First-principles data

crystal; space group; theory; remark; highest zone-center phonon [cm⁻¹]
tantalum gallium carbide (Ta₂GaC); R3m, #160; PET-MAD-S 1.6 (machine-learned potential); without LO-TO splitting; 605
Ti6In2N; Fm-3m; PET-OMAD-S (machine-learned potential); without LO-TO splitting; 547